DFT results

crystal; symmetry; method; remark; highest phonon wavenumber at q = 0 (without LO–TO splitting) [cm-1]
In4PAsBi2; P-42m; PBEsol; without LO-TO splitting; 267
LiAu2Si; No. 225; r2SCAN; without LO-TO splitting; 347